Calculated properties

Ni₄ZrAs₂ (P4₂/mnm, #136) by r2SCAN (remark: the magnetic order is undecided) => total magnetic moment per atom 0.08 Bohr magnetons per atom